1. methylated amorphous SiO2 with 2.8 Si-CH3/nm² and 1.4 OH/nm² (model of SiOCH), reaction toluidine → C7H8N* + H* (by N-H scission, opening one of the surface's Si-O bonds; toluidine = p-toluidine), surface cell area 1.45 nm², p = 10 Pa: transition-state theory on r2SCAN+rVV10 (remark: this method missed its lab check on sticking probabilities; one patch of a glass that a learned potential made; the slab may have a lower form; with estimated vibrations) log10 of the prefactor of the reaction from the adsorbed state in s⁻¹ (250 °C) 12.0, log10 of the rate constant of the reaction from the adsorbed state in s⁻¹ (250 °C) -5.3